First-principles data

HSE06@PBE run on monoclinic Ge2SnN4 (#6) finished: calculated smallest direct gap = 2.378 eV